{"formula": "barium hafnium lead oxide (Ba3HfPb2O9)", "sg": "P4/mmm", "xc": "DFT-PBEsol", "remark": "doubtful", "density of states N(E) averaged over approximately EF ± 0.4 eV [states/eV per atom]": 0.053}
{"formula": "molybdenum titanium nitride (Mo5TiN6)", "sg": "P-3m1", "xc": "DFT-PBE", "density of states N(E) averaged over approximately EF ± 0.4 eV [states/eV per atom]": 0.643}
{"formula": "hafnium zirconium tantalum nitride (HfZr2TaN4)", "sg": "P3m1", "case": "-1.5% biaxial strain parallel to (0001), zero out-of-plane strain", "xc": "DFT-PBEsol", "density of states N(E) averaged over approximately EF ± 0.4 eV [states/eV per atom]": 0.317}
{"formula": "tantalum molybdenum sulfide (TaMoS4)", "sg": "C2/m", "case": "-1.5% uniaxial strain parallel to [010]", "xc": "PBE+D3(BJ)", "remark": "doubtful", "density of states N(E) averaged over approximately EF ± 0.4 eV [states/eV per atom]": 0.428}
{"formula": "tantalum niobium vanadium nitride (Ta2NbV3N6)", "sg": "P-6", "case": "+1% (0001) biaxial strain", "xc": "DFT-PBEsol", "remark": "doubtful: the average over energy may be far from the value at the Fermi level itself, and can even change the other way", "density of states N(E) averaged over approximately EF ± 0.4 eV [states/eV per atom]": 0.237}
{"formula": "MoGeSi", "sg": "Pnma", "case": "+1.2% biaxial strain in the (001) plane", "xc": "DFT-PBEsol", "density of states N(E) averaged over approximately EF ± 0.4 eV [states/eV per atom]": 0.122, "E(ε) − E(0) [meV/atom]": 4.959, "mean in-plane normal stress in the tension-positive convention [GPa]": 4.513}
{"formula": "Zr2CN", "sg": "P4/mmm", "case": "+3.6% shear strain between [110] and [001]", "xc": "MS2", "density of states N(E) averaged over approximately EF ± 0.4 eV [states/eV per atom]": 0.251, "E(ε) − E(0) [meV/atom]": 8.205, "shear stress τ [GPa]": 5.822}
{"formula": "lithium copper oxide (LiCu3O2)", "sg": "Pn-3m", "xc": "r2SCAN+rVV10", "density of states N(E) averaged over approximately EF ± 0.4 eV [states/eV per atom]": 0.732}
{"formula": "hafnium molybdenum titanium oxide (HfMo2TiO8)", "sg": "Pm", "case": "under 8 GPa pressure", "xc": "LAK", "density of states N(E) averaged over approximately EF ± 0.4 eV [states/eV per atom]": 0.369}
{"formula": "sodium lithium niobium oxide (NaLiNbO2)", "sg": "Cm", "xc": "DFT-PBEsol", "density of states N(E) averaged over approximately EF ± 0.4 eV [states/eV per atom]": 0.315}
{"formula": "Hf3Nb3CrN7", "sg": "Cm", "case": "+1.5% biaxial strain in the (010) plane", "xc": "DFT-PBE", "density of states N(E) averaged over approximately EF ± 0.4 eV [states/eV per atom]": 0.343}
{"formula": "cobalt nickel silicide (Co3NiSi8)", "sg": "Cmmm", "case": "under 4 GPa pressure", "xc": "rSCAN", "density of states N(E) averaged over approximately EF ± 0.4 eV [states/eV per atom]": 0.255}
{"formula": "intermetallic TiMo3Fe8", "sg": "P3m1", "case": "-1.5% uniaxial strain parallel to [0001]", "xc": "DFT (LDA)", "density of states N(E) averaged over approximately EF ± 0.4 eV [states/eV per atom]": 1.356, "E(ε) − E(0) [meV/atom]": 2.923, "uniaxial normal stress (compression negative) [GPa]": -5.941}
{"formula": "palladium selenide (PdSe2)", "sg": "Pa-3", "case": "+1.6% (111) biaxial strain", "xc": "DFT-PBE", "density of states N(E) averaged over approximately EF ± 0.4 eV [states/eV per atom]": 0.572, "E(ε) − E(0) [meV/atom]": 3.119, "mean in-plane normal stress in the tension-positive convention [GPa]": 1.647}
{"formula": "zinc telluride (ZnTe)", "sg": "Cmcm", "case": "constrained to the MnTe lattice", "xc": "rSCAN", "remark": "doubtful", "density of states N(E) averaged over approximately EF ± 0.4 eV [states/eV per atom]": 0.185}
{"formula": "molybdenum carbide (Mo3C2)", "sg": "Pnma", "case": "constrained to the Cr3C2 lattice", "xc": "DFT-PBE", "density of states N(E) averaged over approximately EF ± 0.4 eV [states/eV per atom]": 0.372}
{"formula": "nickel tin selenide (NiSnSe)", "sg": "P213", "case": "-3% (111) biaxial strain", "xc": "DFT-PBE", "density of states N(E) averaged over approximately EF ± 0.4 eV [states/eV per atom]": 0.348, "E(ε) − E(0) [meV/atom]": 17.89, "mean in-plane normal stress in the tension-positive convention [GPa]": -5.252}
{"formula": "HfNbTi2O8", "sg": "Pmmm", "xc": "DFT-r2SCAN", "remark": "doubtful", "density of states N(E) averaged over approximately EF ± 0.4 eV [states/eV per atom]": 0.298, "spin polarization P close to the Fermi level [%]": 32.05}
{"formula": "W6AlSiC4", "sg": "P-6m2", "case": "constrained to the Ti6AlSiC4 lattice", "xc": "r2SCAN+rVV10", "density of states N(E) averaged over approximately EF ± 0.4 eV [states/eV per atom]": 0.601}
{"formula": "intermetallic Ag9InSnBi", "sg": "P3m1", "case": "-1% (0001) biaxial strain", "xc": "DFT-PBE", "density of states N(E) averaged over approximately EF ± 0.4 eV [states/eV per atom]": 0.320, "E(ε) − E(0) [meV/atom]": 1.239, "mean in-plane normal stress in the tension-positive convention [GPa]": -1.027}
{"formula": "niobium titanium silicide (NbTi3Si8)", "sg": "Pmm2", "case": "+2% uniaxial strain parallel to [100]", "xc": "DFT (LDA)", "remark": "doubtful: the average over energy may be far from the value at the Fermi level itself, and can even change the other way", "density of states N(E) averaged over approximately EF ± 0.4 eV [states/eV per atom]": 0.347}
{"formula": "intermetallic Rh2Sn", "sg": "Pnma", "case": "+2% axial strain along [010] at fixed cross-section", "xc": "DFT-PBE", "density of states N(E) averaged over approximately EF ± 0.4 eV [states/eV per atom]": 0.816, "E(ε) − E(0) [meV/atom]": 4.126, "uniaxial normal stress (compression negative) [GPa]": 4.410}
{"formula": "hafnium titanium chromium nitride (Hf2TiCrN4)", "sg": "P2/m", "case": "+1.5% (100) biaxial strain", "xc": "DFT-PBE", "density of states N(E) averaged over approximately EF ± 0.4 eV [states/eV per atom]": 0.426, "maximum site-projected spin moment [μB]": 1.754, "E(ε) − E(0) [meV/atom]": 6.857, "mean in-plane normal stress in the tension-positive convention [GPa]": 6.917}
{"formula": "lithium palladium gallium hydride (LiPdGaH6)", "sg": "P-31c", "xc": "WC", "density of states N(E) averaged over approximately EF ± 0.4 eV [states/eV per atom]": 0.128}